A surface O atom (bonded to H and Hf, and to Cr of the adsorbate; accepting an H bond from O; 0.1 Å above the adsorbate-free surface's top heavy atom) beside the adsorbed product of the step Cr(CO)6 → Cr(CO)5* + CO on hydroxylated monoclinic HfO₂ (1̄11) facet with 2.3 terminal OH and 2.3 μ-OH groups per nm² (at a coverage of 0.76/nm²) was studied in HSE06 ΔSCF on r²SCAN+rVV10 geometries (remark: its lab check passed, but had no case like this; the product may have lower forms), where its binding energy Eb of the oxygen 1s level with respect to the vacuum level of the surface without adsorbates (calibrated to one measured line) equals 536.43 eV and its O 1s core-level shift with respect to the substrate line equals 1.24 eV. Within HSE06 ΔSCF on r²SCAN+rVV10 geometries, a surface O atom (bonded to Zr, and to Si of the adsorbate; 0.4 Å above the adsorbate-free surface's top heavy atom) beside the adsorbed product of the step O-H* + SiH2Cl2 → O-SiH2Cl* + HCl on OH-terminated m-ZrO₂(1̄11) (4.5 bridging OH nm⁻²) (at a coverage of 0.75/nm²) (remark: its lab check passed, but had no case like this; the product may have lower forms) is found to have a binding energy Eb of the oxygen 1s level with respect to the vacuum level of the surface without adsorbates (calibrated to one measured line) of 534.79 eV and an O 1s core-level shift with respect to the substrate line of 0.16 eV. Within HSE06 ΔSCF on r²SCAN+rVV10 geometries, a surface O atom (bonded to H and Si, and to Zr of the adsorbate; level with the adsorbate-free surface's top heavy atom) beside intact adsorbed Zr(OiPr)4 on α-cristobalite SiO2(101) with 4.9 single silanols per nm² (coverage 0.61 per nm²) (remark: its lab check passed, but had no case like this; at best metastable, as a reacted form is lower) is found to have a binding energy Eb of the oxygen 1s level with respect to the vacuum level of the surface without adsorbates (calibrated to one measured line) of 538.78 eV and an O 1s core-level shift with respect to the substrate line of 0.83 eV.